ordered Mg0.5Zn0.5F2 [P-42_1m], (100) surface, 7.1 Å thick by SevenNet-l3i5 (machine-learned potential) → surface energy 0.53 J/m2